Computed values

According to r²SCAN+rVV10, the Ruddlesden-Popper form of Sr₄Hf₃O₁₀ (coherently strained (001) film, biaxial ε∥ = 0%, P21/c symmetry) (remark: not checked against measurements; the Ruddlesden-Popper cell can't hold tilts that may lower it) has a strain-induced energy change ΔE from the zero-stress state of 0.0 meV per formula unit and a mean biaxial stress (negative if compressive) of 0.0 GPa.
At the DFT (PBEsol) level, GdScO₃ crystallized in a perovskite lattice (biaxially strained (110) film, ε = +2%, Pnma structure) (remark: not checked against measurements) shows a strain-induced energy change ΔE from the zero-stress state of 11.9 meV per formula unit and a mean biaxial stress (negative if compressive) of 1.5 GPa.